MACE-MPA-0 (machine-learned potential) run on LaYNb₂O₈ in C2, #5 finished: incompressibility = 120 GPa